{"compound": "RuNb4", "space_group": "R-3m, no. 166", "method": "r²SCAN", "calculated E_g [eV]": 0.00}
{"compound": "Mg3Pd3Ga2", "space_group": "Cmcm", "method": "HSE03", "calculated E_g [eV]": 0.00}
{"compound": "BiAgMg", "space_group": "F-43m, no. 216", "system": "(110) surface, film thickness 7.0 Å", "method": "HSEsol", "calculated E_g [eV]": 0.00}
{"compound": "ZrIBr", "space_group": "Cm, no. 8", "method": "DD-RSH-CAM", "calculated E_g [eV]": 0.82}
{"compound": "CoFe7", "space_group": "P-6m2, no. 187", "method": "HSE", "calculated E_g [eV]": 0.00}
{"compound": "HfSb3", "space_group": "Cmcm, no. 63", "method": "HISS", "calculated E_g [eV]": 0.00}
{"compound": "Al2O3 (alumina)", "space_group": "C2/c, no. 15", "method": "HSE", "calculated E_g [eV]": 6.54, "experiment": "Al2O3 (sapphire, R-3c): band gap 9.0 eV"}
{"compound": "PbSnTe2", "space_group": "Amm2", "system": "sheet, 2 layers", "method": "rSCAN", "calculated E_g [eV]": 0.65}
{"compound": "Y6C2PS3", "space_group": "C2/m, no. 12", "system": "(010) surface, film thickness 5.6 Å", "method": "HSE12", "calculated E_g [eV]": 0.00}
{"compound": "ordered ZnSe0.2Te0.8", "space_group": "I-4m2, no. 119", "system": "(100) surface, film thickness 6.4 Å", "method": "HSE", "calculated E_g [eV]": 2.39}
{"compound": "Ga3MgBa", "system": "(100)-oriented slab, t ≈ 14 Å, outermost Ga atoms replaced with In", "method": "r²SCAN", "calculated E_g [eV]": 0.00}
{"compound": "Ru3V", "space_group": "P63/mmc, no. 194", "system": "(10-10) surface, film thickness 9.3 Å", "method": "HSE", "calculated E_g [eV]": 0.00}